ScO (scandium monoxide) (space group R-3m), (11-20) surface, 13.1 Å thick film / DFT (r2SCAN) / average nearest-neighbor distance: 2.037 angstrom / slab thickness between the outermost nuclei: 11.59 angstrom / minimum interatomic distance: 2.000 angstrom
paramontroseite vanadium dioxide (space group Pnma), (100) surface, 18.5 Å thick film / DFT (r2SCAN) / average nearest-neighbor distance: 1.829 angstrom / slab thickness between the outermost nuclei: 18.07 angstrom / minimum interatomic distance: 1.744 angstrom
ScTa2Ru (space group Immm), (010) surface, 4.5 Å film / DFT (r2SCAN) / average nearest-neighbor distance: 2.618 angstrom / slab thickness between the outermost nuclei: 2.904 angstrom / minimum interatomic distance: 2.611 angstrom
TiIr2 (space group Cmmm), (010) surface, 5.9 Å film / DFT (r2SCAN) / average nearest-neighbor distance: 2.666 angstrom / slab thickness between the outermost nuclei: 3.818 angstrom / minimum interatomic distance: 2.647 angstrom
ordered Cd0.5Hg0.5S0.25Te0.75 (space group R3m), (11-20) surface, 11.2 Å thick film / DFT (r2SCAN) / average nearest-neighbor distance: 2.692 angstrom / slab thickness between the outermost nuclei: 9.854 angstrom / minimum interatomic distance: 2.476 angstrom
Ni2AuSn4 (space group R-3m), (11-20) surface, 4.2 Å film / DFT (r2SCAN) / average nearest-neighbor distance: 2.562 angstrom / slab thickness between the outermost nuclei: 2.395 angstrom / minimum interatomic distance: 2.525 angstrom
Zr2TiVN4 (space group R3m), (11-20) surface, 4.6 Å thick film / DFT (r2SCAN) / average nearest-neighbor distance: 2.040 angstrom / slab thickness between the outermost nuclei: 3.157 angstrom / minimum interatomic distance: 1.877 angstrom
Nb2VWC3 (space group R3m), (11-20) surface, 6.1 Å thick film / DFT (r2SCAN) / average nearest-neighbor distance: 2.032 angstrom / slab thickness between the outermost nuclei: 4.866 angstrom / minimum interatomic distance: 1.949 angstrom